First-principles data

Crystal, System, Theory, Remark, Result
amorphous Hf2Si2O5N2, "reaction Hf-O + HF → Hf-F + H-O of one molecule with one Hf-O bond, at one 2.23 Å bond picked as typical, with the attacked Hf bonded to 3 O and 2 N, and the leaving O to 1 Si and 2 Hf at angles of 117° and 129° to the bond", r2SCAN on r2SCAN+rVV10 geometries, the same calculation in r2SCAN+rVV10 missed its lab check on reaction energies; a learned potential made the glass; other bonds change too; the search is unsure in glasses with a metal; the molecule falls apart with no barrier, E(product) − E(empty glass) − E(free molecule) 0.15 eV
zinc-blende SiGe, "Rh at the Si position (Rh_Si), an ordered alloy, net spin 1 μB at charge 0 and 0 μB at charge -1", r2SCAN + one-dimensional multiphonon theory with HSE06 coupling, "the same atoms are lower as another defect; the carrier changes its orbital on the way; a real capture probably passes through an excited state; from an extrapolated curve; depends on where the coupling is taken; such values missed their lab check badly, and real capture can be far faster", "direct nonradiative multiphonon electron capture cross section at room temperature, initial charge state 0 1.6e-15 cm²"